Q: What does PBE+U give for O9Pb3SnTi2 (Pm) ((001)-plane biaxial strain: -1%) (remark: doubtful)?
A: The average electron effective mass is 0.45 m0.